{"compound": "AlGaNSb", "space_group": "P3m1", "method": "r²SCAN", "electronic density of states near the Fermi level (within about 0.2 eV) [states/eV per atom]": 0.252}